Calculated properties

| formula | case | method | remark | result |
|---|---|---|---|---|
| decomposition of surface-bound CH₃CHO to surface-bound CH₃CO and hydrogen adatom on Ru(101̄5) | - | RPBE//rev-vdW-DF2 | not checked against measurements | reaction energy at infinite separation of the adsorbed species -0.23 eV |
| surface reaction CH₂C(O)CHC(C)O* + O* ⟶ CHC(O)CHC(C)O* + OH* on the Mo(111) slab | - | rev-vdW-DF2 | not checked against measurements | reaction energy at infinite separation of the adsorbed species 0.74 eV |
| OH-terminated amorphous SiO₂ (4.1 OH nm⁻²) | reaction O-H* + MoO2Br2 → O-MoO2Br* + HBr at a full inhibitor layer of bis(dimethylamino)dimethylsilane (bound by SiMe2(NMe2)2 + H* → SiC4H12N* + C2H7N; 2.1 per nm²), slab cell with a surface area of 1.45 nm² | rev-vdW-DF2//r2SCAN+rVV10 | not checked against measurements; one patch of a glass that a learned potential made; the slab has a lower form | ΔE_rxn (separated reactants → adsorbed products) 0.09 eV; ΔE_rxn (separated reactants → separated products) 0.06 eV |
| reaction Ir(hfac)(CO)2* + O* → Ir(CO)2* + CF3C(O)2CHC(CF3)O* on Ir(211) | hfac: hexafluoroacetylacetonate | r2SCAN+rVV10//rev-vdW-DF2 | this method puts whole depositions too far uphill | reaction energy at infinite separation of the adsorbed species 0.25 eV |